When monoclinic Nb2Zr4SiCN4 (space group Cm) is calculated with DFT-LDA (remark: doubtful: it includes the strain energy of another functional's geometry), the energy of mixing ΔE_mix (reference states: Zr2NbCN2 and Zr2NbSiN2, both in space group Cm) is 44.26 meV per atom.